First-principles data

zinc-blende GaBi in F-43m by r2SCAN+rVV10 → interband ε2 at 3 eV 16, interband ε2 at 5 eV 9.6